Computed values

Crystal  Case  Method  Remark  Energy of mixing from SbNbS4 and SbTaS4 as such sheets [meV/atom]
NbS₈Sb₂Ta  2D sheet  HSE06  doubtful: it includes the strain energy of another functional's geometry  0.381